Computed values

Pd2Ni (I4/mmm) by LDA => total magnetic moment per atom 0.5 μB/atom
InMnVF6 (P312), (11-20) surface, 8.2 Å film by HISS => total magnetic moment per atom 0.8 μB/atom
NbCoGe (11-20) surface (P6<sub>3</sub>mc, no. 186), 6.0-Å-thick slab by LDA => total magnetic moment per atom 0.2 μB/atom
Hf<sub>2</sub>Zr<sub>2</sub>VSe<sub>10</sub> (C2/m, no. 12), two-dimensional crystal, 1L nanosheet by optB88-vdW => total magnetic moment per atom 0.1 μB/atom